First-principles data

| compound | symmetry | case | method | remark | result |
|---|---|---|---|---|---|
| Y₆RuSb₂ | P6̄2m, No. 189 | - | MS1 | - | N(E) within ~0.4 eV of E_F 0.957 states/eV per atom |
| RbScHgBr₆ (112̄0) | P312, No. 149 | 7.1 Å film | r2SCAN+D3(BJ) | - | surface formation energy 0.2 J/m² |
| Mg₃MnSn₂Br₁₈ | P1̄, No. 2 | - | MACE-MPA-0 (machine-learned potential) | - | cell volume per atom 30 Å3/atom |
| ZrTiTa₂Si₈ | C2, No. 5 | substitutional vanadium impurity at the tantalum site, 1 in 6 | WC | doubtful: it includes the strain energy of another functional's geometry | energy of substitution 0.1 eV |
| AgCu₄ (110) | I4/mmm, No. 139 | 7.5 Å film | r2SCAN meta-GGA | doubtful | N(E) within ~0.2 eV of E_F 0.330 states/eV per atom |
| MgLaRhGe₂ | I4̄m2, No. 119 | Ba_La, 1 in 5 | r2SCAN+SOC | - | energy of substitution 1.6 eV |
| HgZnSeTe | P3m1 | neutral Zn vacancy (next to 3 Se and 1 Te), 32-atom cell | HSE06 hybrid DFT | - | calculated largest spacing between adjacent energy levels near the Fermi level 0.723 eV; calculated energy of the lowest unoccupied state relative to the highest occupied state 0.000 eV |
| K₂SBrCl₅ | I4mm, No. 107 | - | TPSS | doubtful: it includes the strain energy of another functional's geometry | mixing energy relative to K₂SCl₆ and K₂SBr₆ in the Fm3̄m structure 2.988 meV atom⁻¹ |
| Cd4LaGd3Pd8 | Pm-3m | - | MACE-MPA-0 (machine-learned potential) | - | arithmetic mean of the Voigt and Reuss shear moduli 17.45 GPa; E_VRH 48.87 GPa; highest Gamma-point phonon wavenumber of the calculated cell 136.4 cm-1; ν (Hill average) 0.400; longitudinal acoustic velocity (polycrystalline average) 3.288 km s⁻¹; v_t (polycrystal) 1.341 km s⁻¹ |
| Co₂Pt₃ (110) | I4/mmm, No. 139 | 3.8 Å film | PBEsol+DMFT | - | highest long-lived on-site d-electron moment in the paramagnetic (PM) phase 1.785 μB; largest instantaneous d-shell moment m_inst 1.984 μB; quasiparticle mass renormalization 5.388 |
| Sc₂CdSnO₆ | R3, No. 146 | - | B3LYP | - | calculated largest spacing between adjacent energy levels near the Fermi level 4.646 eV; calculated energy of the lowest unoccupied state relative to the highest occupied state 4.646 eV |
| Ti6IrGe2 | P-62m | neutral O interstitial, 27-atom cell, from the pure elements | HSE06 hybrid DFT | doubtful: it includes the strain energy of another functional's geometry | formation energy -3.7 eV |
| SrGeP₂O₈ | C2/c, No. 15 | Pᵢ⁰, 48-atom cell | HSE06 hybrid DFT | - | calculated largest spacing between adjacent energy levels near the Fermi level 2.366 eV; calculated energy of the lowest unoccupied state relative to the highest occupied state 2.366 eV; net spin magnetisation per cell 1 μB; highest spin moment of any atom 0.167 μB |
| AgCuSnTe₃ (010) | P2₁/m, No. 11 | 4.3 Å film | HSE06 hybrid DFT | - | calculated E_gap 0.4 eV |
| Si₄GeSn₃ | Pmm2, No. 25 | Si_Sn⁰ (next to 1 Ge, 2 Si and 1 Sn), 32-atom cell | DFT (PBEsol) | - | N(E) within ~0.4 eV of E_F 0.089 states/eV per atom |
| Na₃AuIn₂ | Fd3̄m, No. 227 | In_Au⁰, 24-atom cell | DFT (PBEsol) | - | N(E) within ~0.4 eV of E_F 0.348 states/eV per atom |
| TiNb2Al2 | P4/mbm | - | r2SCAN meta-GGA | - | N(E) within ~0.4 eV of E_F 0.724 states/eV per atom |
| TbIr₂B₂ (100) | Fddd, No. 70 | 4.4 Å film | DFT (PBEsol) | - | ⟨d_NN⟩ 2.160 angstrom; slab thickness d between the centres of the outermost atoms 2.831 angstrom; shortest nearest-neighbor distance 1.986 angstrom |
| Cd2Zn3S5 | Cm | As substituting for S (next to 4 Zn), 1 in 15 | r2SCAN meta-GGA | doubtful | calculated largest spacing between adjacent energy levels near the Fermi level 1.630 eV |
| Na₂PdSe₂ (100) | Cmc2₁, No. 36 | 5.5 Å film | optB88-vdW | - | work function 4.2 eV |
| Ga₂S₂Te | - | As_Te in a sheet, 1 in 12 | rev-vdW-DF2 | - | N(E) within ~0.4 eV of E_F 0.233 states/eV per atom |
| Ti₂TaMo₂ | R3̄m, No. 166 | V_Ti⁰, 35-atom cell, from the pure elements | DFT (PBEsol) | - | formation energy 3.2 eV |
| Hf₂Pd₉Bi | P4/mmm, No. 123 | Hf_Pd⁰ (site 2 of 4), 24-atom cell, from the pure elements | HSE06 hybrid DFT | doubtful: it includes the strain energy of another functional's geometry | formation energy 2.7 eV |
| LaAuS₂ | Pbcm, No. 57 | Cuᵢ⁰, 32-atom cell | DFT (PBEsol) | doubtful | net spin magnetisation per cell 0.376 μB; highest spin moment of any atom 0.020 μB |